First-principles data

PBEsol on rescaled r2SCAN geometries gives (111) cleavage through a layer of substitutional Ni on Ir sites in iridium (Fm-3m) (Ni coverage 3.91 atoms nm⁻² or 1 per 4 primitive 1×1 cells, no net cell charge, cleavage through a 2.22 Å interlayer gap) (remark: the same calculation in r2SCAN missed its lab check; may be of another magnetic state) a change in relaxed work of separation per Ni atom (bulk-to-surface segregation energy, negative if embrittling) of -0.04 eV and a relative change in relaxed work of separation with respect to the pure crystal of -0.5 %.